WTa (Fd-3m), on the lattice of WMo by r2SCAN meta-GGA -> electron-phonon coupling constant λ 0.362, electrons' mean free path at 300 K 12.68 nm
Y2HfIn2 (Immm) by r2SCAN meta-GGA -> electron-phonon coupling constant λ 0.526, electrons' mean free path at 300 K 2.558 nm
PtRu3 (Pm-3m) by DFT (PBEsol) -> electron-phonon coupling constant λ 0.568, electrons' mean free path at 300 K 5.536 nm
CaIrCu (Imma), in the CaIrPd lattice by r2SCAN meta-GGA -> electron-phonon coupling constant λ 0.766, electrons' mean free path at 300 K 4.034 nm
TiAg2Al3 (Pm) by r2SCAN meta-GGA -> electron-phonon coupling constant λ 0.285, electrons' mean free path at 300 K 10.78 nm
Mg2ScCu (F-43m) by r2SCAN meta-GGA -> electron-phonon coupling constant λ 0.247, electrons' mean free path at 300 K 8.768 nm
CoNiB2 (Amm2), at 4 GPa by r2SCAN meta-GGA -> electron-phonon coupling constant λ 0.349, electrons' mean free path at 300 K 6.374 nm
ordered Nb0.5Ta0.5Al3 (C2/m) by DFT (PBEsol) (remark: doubtful) -> electron-phonon coupling constant λ 0.104, electrons' mean free path at 300 K 36.19 nm
V6WSn (Pm-3), in the V6WGe lattice by DFT (PBEsol) -> electron-phonon coupling constant λ 0.333, electrons' mean free path at 300 K 3.288 nm
Sr2Ga2Al (Immm) by r2SCAN meta-GGA -> electron-phonon coupling constant λ 0.610, electrons' mean free path at 300 K 3.509 nm
VTaP2 (Imm2), in the VMoP2 lattice by r2SCAN meta-GGA (remark: doubtful) -> electron-phonon coupling constant λ 0.059, electrons' mean free path at 300 K 33.09 nm
ReGe (P213) by r2SCAN meta-GGA -> electron-phonon coupling constant λ 0.807, electrons' mean free path at 300 K 1.699 nm